Calculated properties

Y diffusion along the coincidence interface of Rh(111) with Al-terminated α-Al2O3(0001), matched at 3:1 surface cells, rotated by 30°, Al2O3 strained by -2.2% and -2.2% / RPBE (remark: the same calculation in r2SCAN missed its lab check; an idealized interface; the cell's two interfaces act on each other across the thin layer) / energy difference between substitutional Y and the most stable state of Y there: 0.08 eV / relative stability of the Y_Rh–V_Rh pair (energy above the most stable Y state there): 0.00 eV